Simulation summary

## Co3Pd4Ni3 (space group Cm), -1.6% uniaxial strain along [100]
PET-OMat-S (machine-learned potential) results
elastic strain energy: 1.079 meV per atom
uniaxial stress σ (positive in tension): -1.605 GPa

## CdGe2Br6 (space group P-3m1)
LDA results
remark: without LO-TO splitting
ω_max(Γ): 223 cm^-1